Computed values

orthorhombic Ge1 P1 Sc2(010) surface (space group Cmcm), sites: 1 by RPA, on RPBE's structures → ΔE_O* (RPA) -1.61 eV, ΔE_S* (RPA) -1.93 eV, RPA adsorption energy difference ΔE_O* − ΔE_S* 0.32 eV
tetragonal Hf1 In3 Rh4(001) surface (space group P4/mmm), sites: 1 by RPA, on RPBE's structures → ΔE_O* (RPA) 0.89 eV, OH adsorption energy (RPA) 0.10 eV, adsorption energy difference (O minus OH) in the random phase approximation 0.79 eV
L10 iron platinum(101) surface (space group P4/mmm), sites: 1 by RPA, on RPBE's structures → ΔE_O* (RPA) 0.26 eV
cubic Li1 Pd6 Pt1(111) surface (space group Fm-3m), sites: 1 by RPA, on RPBE's structures → ΔE_O* (RPA) 0.76 eV
LiPd2Bi2 (space group P-6m2), (10-11) surface, sites: 1 by RPA, on RPBE's structures → ΔE_O* (RPA) 0.37 eV